Ti3CN2 in Immm / r²SCAN / bulk modulus: 286 GPa
Pd2NbAl in P4/mmm / r²SCAN / bulk modulus: 191 GPa
ordered FeGe0.5Si0.5 in P4/mmm / r²SCAN / formation enthalpy: 0.05 eV/atom
Ba11(CN2)2N6 in Pnn2 / r²SCAN / formation enthalpy: -0.71 eV/atom